Simulation summary

At the rev-vdW-DF2 level, Sn2SSe3 in P21/m shows an a of 6.610 Å, a b-axis length of 3.826 Å, a c-axis length of 12.10 Å and a cell angle beta (conventional cell) of 90.35 °.
According to vdW-DF2, the (110) surface of chalcopyrite AgGaSe2 in I-42d (6.3 Å film) (remark: doubtful: it includes the strain energy of another functional's geometry) has a specific surface energy of 0.34 J m⁻².
According to DFT-PBE, the (010) facet of ScNbSi2 in Pmc21 (d_slab = 10.4 Å) has a D(E) averaged from about 0.2 eV below to about 0.2 eV above EF of 0.698 states/eV per atom.
According to DFT-PBEsol, a substitutional Al impurity at the Si site (AlSi) (site 2 of 2) in GeSi3O8 in Cmmm (1 of 6 replaced) has an energy of substitution of 1.01 eV.
At the DFT-PBEsol level, the neutral Fe vacancy (VFe) in FePtPd2Ni4 in Pmm2 (-0.5% biaxial strain in the (010) plane ({100} in the parent tetragonal cell), 32-atom supercell) shows an average nearest-neighbor outward relaxation at the defect site of -0.024 Å and a max. displacement of host atoms of 0.116 Å.
At the DFT-r2SCAN level, a substitutional vanadium impurity at the Zr site (site 2 of 2) in HfZr3O8 in Pmm2 (1 of 6 replaced) shows a total spin magnetic moment of the cell of 1 μB and a max. atomic spin moment ms of 0.971 μB.
At the DFT-PBE level, the neutral Ni vacancy (VNi) in ZrRuNiSi2 in I-4m2 (25-atom supercell, referenced to the pure elements) shows a defect formation enthalpy ΔHf of 2.20 eV.
According to MEAM (force field), L12 Ni3Pd has a mean atomic volume of 12.1 A^3/atom.
According to DFT-PBEsol, a neutral N interstitial defect (N(i)) in C15 CaAl2 (Ca-rich environment, 24 atoms per supercell) has a defect formation enthalpy ΔHf of -0.81 eV.
According to DFT-PBE, the (010) facet of GeSi3C4 in Cm (d_slab = 5.7 Å) has an electron affinity χ of 4.34 eV.
According to PBE+D3(BJ), a two-dimensional (2D) nanosheet of BiSbI6 in P312 (3-layer slab) has a cleaving energy of 0.21 J m⁻².
At the DFT-r2SCAN level, BaSrZr2O6 in P4/mmm shows an a of 4.178 Å, a c-axis length of 8.356 Å, a density ρ of 5.731 g/cc, an avg. NN distance rNN of 2.253 Å and a Sr–neighbour distance averaged over the 12 closest atoms of 2.929 Å.
At the SevenNet-0+D3(BJ) (machine-learned potential) level, half-Heusler GdPtBi shows a mean atomic volume of 25.0 A^3/atom.
In the lab, CdO (Fm-3m) shows an optical gap of 2.1 eV (mostly optical data, may exceed electronic gap). According to DFT-r2SCAN, monteponite (CdO) (remark: doubtful: the gap is so narrow that the bands may be crossed or inverted) has a computed E_gap of 0.04 eV.
According to BLYP, the (11-20) facet of GeSi3 in R3m (d_slab = 5.9 Å, hydrogen termination) has an electron affinity χ of 2.92 eV.
At the DFT-r2SCAN level, Ga2Al3As5 in Cm shows a mean atomic volume of 22.8 A^3/atom.
According to PBEsol+D3, the (0001) facet of trigonal Te (d_slab = 6.0 Å) (remark: doubtful: it includes the strain energy of another functional's geometry) has a specific surface energy of 0.48 J m⁻².
At the DFT-r2SCAN level, the (001) facet of Ru3Co in C2/m (d_slab = 13.7 Å) (remark: doubtful) shows a work function φ of 4.78 eV.
At the PBEsol+D3(BJ) level, the (100) surface of Ga3Al2As5 in Imm2 (8.1 Å film) shows an electron affinity χ of 4.07 eV.
According to HSE06@PBE, a neutral F vacancy in Cs2FCl in R-3m (under -1.2% of biaxial strain in the (0001) plane (on the ordered crystal's own axes), 28-atom cell) has a computed largest gap near EF of 5.036 eV, a computed energy separation between the highest filled and lowest empty states of 0.558 eV, a total spin magnetic moment of the cell of 1 μB and a max. atomic spin moment ms of 0.011 μB.
At the DFT-PBE level, Ru substituting for Co in MnCoB4 in Pmm2 (1 in 4) (remark: doubtful: it includes the strain energy of another functional's geometry) shows an energy of substitution of -0.20 eV.
At the DFT-PBE level, the (100) facet of VMnP in P4/nmm (d_slab = 6.9 Å) (remark: doubtful) shows an avg. NN distance rNN of 2.348 Å, an extent of the slab's atomic coordinates along the surface normal of 5.588 Å and a minimum interatomic distance of 2.305 Å.
At the PBE0@PBE level, a two-dimensional (2D) nanosheet of AlGa2Se2S shows a computed E_gap of 3.64 eV.
At the DFT (LDA) level, Co2ZnGe in Fm-3m shows a D(E) averaged from about 0.2 eV below to about 0.2 eV above EF of 0.646 states/eV per atom and an average electron speed at the Fermi level of 2.679 10⁵ m/s.